Computed values

r²SCAN gives rock-salt uranium monobismuthide a theoretical bandgap of 0.00 eV.
GGA-PBEsol gives the neutral point defect V_Ag (6-fold site) in calcium silver nitride Ca6Ag16N [Im-3m] (46-atom supercell, referenced to the pure elements) a defect formation energy of 0.79 eV.
TASK gives U2SiGeO7N [P1] (distant pair) a total spin magnetic moment of the cell of 6.013 Bohr magnetons and a largest on-site spin moment of 1.670 Bohr magnetons.
GGA-PBEsol gives the neutral point defect C_i in Ti-Nb-Ru-Al compound TiNb2Ru4Al [R-3m] (supercell of 32 atoms) a DOS near EF (about ±0.4 eV) of 0.402 states/eV per atom.